Computed values

| Crystal | Space group | Functional | Remark | Volume [Å^3/atom] |
|---|---|---|---|---|
| monoclinic francium silver copper sulfide (FrAg2CuS2) | C2/m, monoclinic | PET-MAD-S 1.6 (machine-learned potential) | doubtful: it relaxed to a cell whose proportions differ from the given one's by over 8% | 31.1 |
| monoclinic magnesium zinc vanadium oxide (MgZn2V2O8) | C2/m, monoclinic | DFT (r2SCAN) | - | 11.0 |
| tetragonal cobalt lithium zinc germanide (Co8Li3ZnGe4) | I4/mmm, tetragonal | PET-OMat-S (machine-learned potential) | - | 11.6 |
| monoclinic TiNiAl5 intermetallic | Cm, monoclinic | EAM (force field) | doubtful: it relaxed to a cell whose proportions differ from the given one's by over 8% | 16.2 |